Simulation summary

crystal & space group & theory & result \\
\hline
rhombohedral Cu1 F3 Hf15 O45 Sr16 & R3, #146 & HSE06 & theoretical band gap 3.46 eV \\
W16Mo15Ru & Immm & LDA & bulk modulus 316 GPa \\
triclinic Hg10 Li1 O18 Ru1 Zn6 & P1, #1 & r2SCAN & magnetic moment 0.00 μB per atom \\
tetragonal Al3 Au1 P2 Te2 & P-4m2, #115 & r2SCAN+rVV10 & formation energy -0.46 eV per atom \\